When a shorted capacitor of polar (Pca21) HfO2 (001) between VO2-ended SrVO3(001) electrodes (8 cation planes thick, cubic perovskite SrVO3 strained to fit the film, abrupt single-domain model, polarization counted from cubic fluorite, at the interface that the polarization points toward) is calculated with r2SCAN+rVV10 (remark: not checked against measurements; the electrode is strained by up to 7.2%; an electrode reconstructed), the surface density of contacts between the film's O and the electrode's V is 7.6 per nm², the smallest interatomic separation between film-side O and electrode-side V is 1.99 angstrom, the average O–V contact length (O in the film, V in the electrode) is 2.00 angstrom, the surface density of contacts between the film's Hf and the electrode's O is 22.9 per nm², the min. contact length (film Hf to electrode O) is 2.24 angstrom and the average Hf–O contact length (Hf in the film, O in the electrode) is 2.38 angstrom. When an adlayer of Cp on Al-terminated γ-TiAl(110) (1.37 nm² cell) is calculated with r2SCAN+rVV10//rev-vdW-DF2 (remark: not checked against measurements; the surface itself rearranges; the slab's lower magnetic state isn't used), the E_f per adsorbate at 5.1 nm⁻² (average, referenced to CH4(g) and H2(g)) is 6.71 eV. When In on Hf's site next to a vacancy of O in monoclinic HfO2 (P21/c) (charge +2, spin 1/2, on the O site with 3 Hf at a mean 2.08 Å, about C1 symmetry, nucleus: O with 2 Hf at 2.03 to 2.16 Å and 1 In at 2.12 Å, 2.67 Å from the atom with the most spin) is calculated with HSE06, the ¹⁷O principal hyperfine coupling constant (smallest in magnitude) is -0.10 MHz, the ¹⁷O principal hyperfine coupling constant (middle by magnitude) is 0.18 MHz, the largest-magnitude principal value of the ¹⁷O hyperfine tensor is -32.4 MHz and the core contribution to the ¹⁷O Fermi contact term is 8.79 MHz. When an isolated system of one neutral antimony atom and one neutral cesium atom (lowest electronic state found, classical scattering by the repulsive part of the potential, by centre-of-mass energy) is calculated with scalar-relativistic PBE0 (remark: not checked against measurements), the σ_MT(E = 100 eV) is 6.27 Å², the σ_MT(E = 300 eV) is 3.89 Å², the σ_MT(E = 1000 eV) is 2.16 Å² and the σ_MT(E = 3000 eV) is 1.14 Å². We ran r2SCAN+rVV10 on an isolated Ir adatom on strained Cu(110) (in-plane ε_xx = ε_yy = −3%) (remark: the adatom is metastable, as it's lower once it enters or rearranges the surface; the adatom is partly embedded, or the surface buckles under it) and found that its energy change on swapping places with a surface atom is 0.014 eV. We ran r2SCAN with semicore states on an O atom (bonded to 2 Ga and 1 Zn at 1.81 to 1.91 Å) in amorphous In-Ga-Zn oxide (In:Ga:Zn = 3:1:2) (defect-free, quenched sample 4) (remark: such values missed their lab check; a learned potential made the glass) and found that its nuclear quadrupole coupling constant C_Q of ¹⁷O is 2.41 MHz. We ran CCSD(T)//ωB97X-D3(BJ) on the gas-phase dissociation ZnH(vinyl) → Zn(vinyl) + H (remark: not checked against measurements) and found that its bond strength (BDE, 0 K) is 3.43 eV. We ran r2SCAN+rVV10 on a shorted capacitor of polar (Pca21) Hf0.5Zr0.5O2 (001) between Pt(111) electrodes (8 cation planes thick, ordered alloy, fcc Pt strained to fit the film, abrupt single-domain model, polarization counted from cubic fluorite, polarized from bottom to top, with one O moved from the film's outermost layer into the electrode at the bottom interface, one per 53 Å², neutral cell, planes counted from the interface that the polarization points away from) (remark: not checked against measurements; the electrode is strained by up to 5.7%; an electrode reconstructed) and found that its cation ⟨q_Bader⟩ in cation layer 7 is 2.67 e and its cation ⟨q_Bader⟩ in cation layer 8 is 2.50 e. When the gas-phase abstraction Ni(acac)2 + CH3 → Ni(CH3C(O)CHC(CH2)O)(acac) + CH4 (acac: acetylacetonate) is calculated with ωB97M-V//ωB97X-D3(BJ) (remark: this method missed its lab check on activation energies; a ground state's spin is unsure), the ΔH‡(298 K) from separated reactants on the quartet surface is 39.4 kJ mol⁻¹. When an O atom (bonded to 2 In, 1 Ga and 1 Zn; 3.54 Å from the defect) at an O vacancy holding one H (charge -1; as H on metal; the missing O was bonded to 1 In and 3 Zn; nearest metals Ga at 1.5 Å, In at 1.8 Å, Zn at 2.5 Å, Zn at 2.6 Å and Zn at 3.3 Å) in a-InGaZnO (In:Ga:Zn = 1:1:4) is calculated with HSE06 on r2SCAN geometries (remark: such values missed their lab check; a learned potential made the glass; metals trap two of the electrons, and in HSE06 such forms are almost never as stable as charge +1), the nuclear quadrupole coupling constant C_Q of ¹⁷O is 2.86 MHz. When Mg-doped polar orthorhombic ZrO2 (Pca2₁) with Mg on 3.12% of cation sites and charge-compensating vacancies on 1.56% of O sites ((111) film at 0% biaxial strain, one quasi-random Zr31MgO63 cell, uniform polarization reversal through the tetragonal structure) is calculated with PBEsol (remark: the same calculation in r2SCAN+rVV10 missed its lab check; real films switch at far lower fields), the forward intrinsic coercive field (maximum-slope estimate from the switching path) is 8.7 MV/cm and the theoretical intrinsic coercivity from the steepest slope of the polarization-reversal path, backward is 7.1 MV/cm. When the gas-phase dissociative electron attachment e⁻ + AsOBr → AsO + Br⁻ is calculated with r2SCAN-D4//ωB97X-D3(BJ) (remark: not checked against measurements), the minimum energy thermochemically required for the reaction at 0 K is -0.31 eV. We ran ωB97M-V//ωB97X-D3(BJ) on the gas-phase dissociative ionization e⁻ + BCl(NMe2) → BCl⁺ + NMe2 + 2 e⁻ (remark: not checked against measurements) and found that its minimum energy thermochemically required for the reaction at 0 K is 13.49 eV. When an isolated system of one neutral neon atom and one neutral chromium atom (lowest electronic state found, relative to the separate atoms) is calculated with scalar-relativistic MP2 (remark: not checked against measurements), the interaction energy at a separation of 1.5 Å is 5.502 eV, the interaction energy at a separation of 1.6 Å is 3.690 eV, the interaction energy at a separation of 1.8 Å is 1.690 eV, the interaction energy at a separation of 2 Å is 0.857 eV, the interaction energy at a separation of 2.2 Å is 0.478 eV and the interaction energy at a separation of 2.4 Å is 0.283 eV. We ran r2SCAN with semicore states on an O atom (bonded to 2 In and 1 Zn at 1.91 to 2.07 Å) in a-InGaZnO (In:Ga:Zn = 1:1:2) (defect-free, quenched sample 6) (remark: such values missed their lab check; a learned potential made the glass) and found that its nuclear quadrupole coupling constant C_Q of ¹⁷O is 3.24 MHz. We ran r2SCAN on an O atom (bonded to 2 In, 1 Ga and 1 Zn; 3.97 Å from the defect) at interstitial H (charge -1; as a hydroxyl; nearest metals In at 2.6 Å, In at 2.6 Å, In at 3.2 Å, Ga at 3.3 Å and Zn at 3.7 Å) in amorphous In-Ga-Zn oxide (In:Ga:Zn = 3:1:1) (remark: not checked against measurements; a learned potential made the glass; metals trap two of the electrons, and in HSE06 such forms are almost never as stable as charge +1; without the cell's charged background, about 0.2 eV higher per unit of positive charge; with the core hole its sign may differ) and found that its initial-state O 1s core-level binding energy shift relative to the O average in the defect-free film is 0.09 eV and its initial-state O 1s core-level binding energy shift relative to the same atom in the defect-free structure is -0.08 eV.